Calculated properties

[DFT (r2SCAN)] amorphous InGaZnO4 of low density (5.24 g/cm³), Zn atom (bonded to 4 O; 3.51 Å from the defect) at interstitial H (charge -1; as H on metal; nearest metals Ga at 1.6 Å, Ga at 1.8 Å, Ga at 2.6 Å, Zn at 2.7 Å and Zn at 3.4 Å) (remark: not checked against measurements; a learned potential made the glass; usually not the lowest form at this charge; without the cell's charged background, about 0.2 eV higher per unit of positive charge; with the core hole its sign may differ): initial-state contribution to the Zn 1s binding energy shift from the average over Zn atoms in the defect-free film = 0.29 eV, initial-state Zn 1s core-level shift (CLS) from the same atom's binding energy in the pristine structure = -0.01 eV